Calculated properties

Within LAK with a full core hole on r2SCAN geometries, an O atom (neighbours Ga at 1.86 Å (which has 4 O), In at 2.11 Å (5 O), In at 2.14 Å (4 O)) in a-InGaZnO4 at a low density of 4.75 g/cm³ (quenched sample no. 7, free of defects, convolved with a 1 eV broadening function, energies calibrated on the observed peak of ZnO) (remark: not checked against measurements; a learned potential made the glass) is found to have a peak cross-section of the O K-edge absorption (1st of 2 peaks) of 0.96 Mb and a peak cross-section of the O K-edge absorption (2nd of 2 peaks) of 0.90 Mb.
Within r2SCAN with half a core hole, an O atom (neighbours Ga at 1.82 Å (which has 4 O), Ga at 1.91 Å (4 O), Ga at 2.06 Å (6 O); 2.67 Å from the defect) at an O vacancy (charge 0; the missing O was bonded to 3 Ga; nearest metals Ga at 1.6 Å, Ga at 1.6 Å, Ga at 2.3 Å, Ga at 3.3 Å and Ga at 3.7 Å) in amorphous ternary oxide containing gallium and zinc in a mole ratio of 5 to 1 (1 eV broadening applied, energy calibrant: measured ZnO peak) (remark: not checked against measurements; a learned potential made the glass) is found to have a peak cross-section of the O K-edge absorption (1st of 3 peaks) of 0.72 Mb, a peak cross-section of the O K-edge absorption (2nd of 3 peaks) of 1.50 Mb and a peak cross-section of the O K-edge absorption (3rd of 3 peaks) of 0.83 Mb.
An O atom (neighbours Ga at 1.85 Å (which has 4 O), Zn at 1.93 Å (4 O), Zn at 2.09 Å (3 O), Zn at 2.13 Å (3 O); 3.22 Å from the defect) at an O vacancy (charge 0; the missing O was bonded to 1 Ga and 3 Zn; nearest metals Zn at 1.5 Å, Zn at 1.6 Å, Zn at 1.9 Å, Ga at 1.9 Å and Zn at 3.7 Å) in amorphous ternary oxide containing gallium and zinc in a mole ratio of 1 to 1 (1 eV broadening applied, energy calibrant: measured ZnO peak) was studied in LAK with a full core hole on r2SCAN geometries (remark: not checked against measurements; a learned potential made the glass), where its peak cross-section of the O K-edge absorption (1st of 3 peaks) equals 0.84 Mb, its peak cross-section of the O K-edge absorption (2nd of 3 peaks) equals 1.08 Mb and its peak cross-section of the O K-edge absorption (3rd of 3 peaks) equals 0.52 Mb.
Within r2SCAN with half a core hole, an O atom (of a hydroxyl; neighbours Ga at 1.85 Å (which has 4 O), In at 2.35 Å (6 O), In at 2.49 Å (6 O); H at 1.013 Å; 1.01 Å from the defect) at interstitial H (charge +1; as a hydroxyl; nearest metals Ga at 2.4 Å, In at 2.8 Å, Ga at 2.8 Å, In at 3.0 Å and Ga at 3.1 Å) in amorphous ternary oxide containing indium and gallium in a mole ratio of 1 to 2 (1 eV broadening applied, energy calibrant: measured ZnO peak) (remark: not checked against measurements; a learned potential made the glass) is found to have a peak cross-section of the O K-edge absorption (1st of 3 peaks) of 0.84 Mb, a peak cross-section of the O K-edge absorption (2nd of 3 peaks) of 0.84 Mb and a peak cross-section of the O K-edge absorption (3rd of 3 peaks) of 1.48 Mb.
An O atom (neighbours Ga at 1.82 Å (which has 4 O), Zn at 1.87 Å (4 O), Zn at 1.93 Å (4 O)) in amorphous ternary oxide containing gallium and zinc in a mole ratio of 2 to 1 (quenched sample no. 7, free of defects, convolved with a 1 eV broadening function, energies calibrated on the observed peak of ZnO) was studied in r2SCAN with half a core hole (remark: not checked against measurements; a learned potential made the glass), where its peak cross-section of the O K-edge absorption (1st of 3 peaks) equals 1.27 Mb, its peak cross-section of the O K-edge absorption (2nd of 3 peaks) equals 1.15 Mb and its peak cross-section of the O K-edge absorption (3rd of 3 peaks) equals 0.61 Mb.
Within r2SCAN with a full core hole, an O atom (neighbours Ga at 1.85 Å (which has 4 O), Ga at 1.87 Å (4 O), Zn at 1.90 Å (4 O)) in amorphous oxide with a metal composition of In:Ga:Zn = 1:1:2 (quenched sample no. 7, free of defects, convolved with a 1 eV broadening function, energies calibrated on the observed peak of ZnO) (remark: not checked against measurements; a learned potential made the glass) is found to have a peak cross-section of the O K-edge absorption (1st of 2 peaks) of 1.22 Mb and a peak cross-section of the O K-edge absorption (2nd of 2 peaks) of 0.34 Mb.
An O atom (of a hydroxyl; neighbours Ga at 1.88 Å (which has 4 O), Ga at 1.95 Å (5 O); H at 1.011 Å; 1.01 Å from the defect) at interstitial H (charge +1; as a hydroxyl; nearest metals Ga at 2.3 Å, Ga at 2.5 Å, Ga at 2.5 Å, Ga at 2.9 Å and Zn at 3.0 Å) in amorphous oxide with a metal composition of In:Ga:Zn = 2:3:1 (1 eV broadening applied, energy calibrant: measured ZnO peak) was studied in r2SCAN with half a core hole (remark: not checked against measurements; a learned potential made the glass; includes a lasting rearrangement of the glass), where its peak cross-section of the O K-edge absorption (1st of 3 peaks) equals 0.61 Mb, its peak cross-section of the O K-edge absorption (2nd of 3 peaks) equals 1.06 Mb and its peak cross-section of the O K-edge absorption (3rd of 3 peaks) equals 1.56 Mb.
Within LAK with a full core hole on r2SCAN geometries, an O atom (neighbours Zn at 1.93 Å (which has 4 O), Zn at 1.95 Å (4 O), Zn at 2.00 Å (4 O), In at 2.22 Å (5 O)) in amorphous In-Ga-Zn oxide (In:Ga:Zn = 2:1:3) (defect-free, quenched sample 5, 1 eV broadening, energy scale calibrated to ZnO's measured peak) (remark: not checked against measurements; a learned potential made the glass) is found to have a peak cross-section of the O K-edge absorption (1st of 3 peaks) of 0.86 Mb, a peak cross-section of the O K-edge absorption (2nd of 3 peaks) of 0.88 Mb and a peak cross-section of the O K-edge absorption (3rd of 3 peaks) of 0.65 Mb.
An O atom (neighbours Ga at 1.91 Å (which has 4 O), In at 2.15 Å (6 O), In at 2.18 Å (6 O), In at 2.41 Å (6 O)) in amorphous oxide with a metal composition of In:Ga:Zn = 1:4:1 (quenched sample no. 4, free of defects, convolved with a 1 eV broadening function, energies calibrated on the observed peak of ZnO) was studied in r2SCAN with half a core hole (remark: not checked against measurements; a learned potential made the glass), where its peak cross-section of the O K-edge absorption (1st of 2 peaks) equals 1.39 Mb and its peak cross-section of the O K-edge absorption (2nd of 2 peaks) equals 1.28 Mb.
An O atom (neighbours Zn at 1.85 Å (which has 4 O), In at 2.04 Å (5 O), In at 2.04 Å (6 O)) in amorphous ternary oxide containing indium and zinc in a mole ratio of 5 to 1 (quenched sample no. 4, free of defects, convolved with a 1 eV broadening function, energies calibrated on the observed peak of ZnO) was studied in LAK with a full core hole on r2SCAN geometries (remark: not checked against measurements; a learned potential made the glass), where its peak cross-section of the O K-edge absorption (1st of 3 peaks) equals 0.86 Mb, its peak cross-section of the O K-edge absorption (2nd of 3 peaks) equals 0.82 Mb and its peak cross-section of the O K-edge absorption (3rd of 3 peaks) equals 0.59 Mb.
An O atom (neighbours Ga at 1.82 Å (which has 4 O), Ga at 1.94 Å (5 O), In at 2.05 Å (5 O)) in amorphous oxide with a metal composition of In:Ga:Zn = 1:2:1 (quenched sample no. 7, free of defects, convolved with a 1 eV broadening function, energies calibrated on the observed peak of ZnO) was studied in r2SCAN with a full core hole (remark: not checked against measurements; a learned potential made the glass), where its peak cross-section of the O K-edge absorption (1st of 3 peaks) equals 0.96 Mb, its peak cross-section of the O K-edge absorption (2nd of 3 peaks) equals 0.88 Mb and its peak cross-section of the O K-edge absorption (3rd of 3 peaks) equals 0.56 Mb.
Within r2SCAN with a full core hole, an O atom (of a hydroxyl; neighbours Zn at 1.93 Å (which has 4 O), Zn at 1.97 Å (4 O); H at 0.982 Å; 0.98 Å from the defect) at interstitial H (charge +1; as a hydroxyl; nearest metals Zn at 2.4 Å, Zn at 2.6 Å, Zn at 2.6 Å, Zn at 2.8 Å and Zn at 2.9 Å) in amorphous ternary oxide containing indium and zinc in a mole ratio of 1 to 5 (1 eV broadening applied, energy calibrant: measured ZnO peak) (remark: not checked against measurements; a learned potential made the glass; includes a lasting rearrangement of the glass) is found to have a peak cross-section of the O K-edge absorption (the only peak) of 1.24 Mb.